Crystal & Space group & Method & Bulk modulus [GPa] \\
\hline
Ti11Ta7Sn9C12 & P31m & DFT-r2SCAN & 160 \\
Zn8GaGe7N16 & P1 & DFT-r2SCAN & 183 \\
potassium pertechnetate & Pbcn & r2SCAN+rVV10 & 24 \\
NaNbN2 & Pna21 & DFT-r2SCAN & 68 \\